Simulation summary

formula  symmetry  case  functional  remark  result
Sr2Au4InGa3  P-4m2  neutral Au vacancy (site 3 of 3), 30-atom cell  r2SCAN+SOC  -  DOS within ~0.4 eV of E$_{F}$ 0.435 states/eV per atom
AuCu$_{2}$SiS$_{4}$  I$\bar{4}$2m  neutral missing Au atom, supercell of 32 atoms  GGA-PBEsol  doubtful: the average over energy may be far from the value at the Fermi level itself, and can even change the other way  DOS within ~0.4 eV of E$_{F}$ 0.556 states/eV per atom
CrAl$_{5}$  C2/c  Al-site Ga (next to 9 Al and 3 Cr), substitution level 1/30  HSE06  -  DOS within ~0.4 eV of E$_{F}$ 0.275 states/eV per atom
Ti17AlS18  R3m  -  HSE06  -  DOS within ~0.4 eV of E$_{F}$ 0.178 states/eV per atom
Hf$_{2}$Au$_{8}$Zn  C2/m  neutral antisite Au on the Hf sublattice, supercell of 33 atoms  vdW-DF3-opt1  -  DOS within ~0.4 eV of E$_{F}$ 0.323 states/eV per atom
Zr$_{5}$Ge$_{3}$  P6$_{3}$/mcm  Zr-site Ta (15-fold site), 10% Ta doping  AM05  -  DOS within ~0.4 eV of E$_{F}$ 0.610 states/eV per atom
HfNbWC3  P3m1  Ti substituting for Hf, 1 in 4  r2SCAN+D3(BJ)-ATM  -  DOS within ~0.4 eV of E$_{F}$ 0.277 states/eV per atom
BaRhAl$_{6}$  P4/mmm  neutral missing Al atom (next to 3 Al and 2 Rh), supercell of 32 atoms  GGA-PBEsol  -  DOS within ~0.4 eV of E$_{F}$ 0.436 states/eV per atom
NbW$_{6}$Mo  P4/mmm  -  optB88-vdW  -  DOS within ~0.4 eV of E$_{F}$ 0.450 states/eV per atom
Nb$_{2}$WSi$_{3}$C$_{6}$  P3m1  C-site Ge (site 1 of 6), substitution level 1/24  r²SCAN  -  DOS within ~0.4 eV of E$_{F}$ 0.262 states/eV per atom
Zr$_{2}$S  Cmcm  -  GGA-PBEsol  doubtful: the average over energy may be far from the value at the Fermi level itself, and can even change the other way  DOS within ~0.4 eV of E$_{F}$ 0.599 states/eV per atom
Y$_{2}$Sc$_{2}$CdIn$_{11}$  I4mm  intermediate pair  HSE06  -  DOS within ~0.4 eV of E$_{F}$ 0.366 states/eV per atom
Pt$_{3}$In$_{7}$  Im$\bar{3}$m  In-site Ti (4-fold site), substitution level 1/28  GGA-PBEsol  -  DOS within ~0.4 eV of E$_{F}$ 0.349 states/eV per atom
NbW$_{4}$S$_{8}$Se$_{2}$  Cm  neutral missing S atom (site 1 of 8), supercell of 30 atoms  GFN1-xTB (tight binding)  -  DOS within ~0.4 eV of E$_{F}$ 0.431 states/eV per atom
Mn2Fe2PtNi  Amm2  -  r²SCAN  doubtful: it relaxed to a cell whose proportions differ from the given one's by over 8%  DOS within ~0.4 eV of E$_{F}$ 0.683 states/eV per atom; spin polarization P close to the Fermi level -54.01 %; highest spin moment of any atom 3.793 μ_B
Ti$_{2}$PSb  P6$_{3}$/mmc  -  r2SCAN+SOC  -  DOS within ~0.4 eV of E$_{F}$ 0.453 states/eV per atom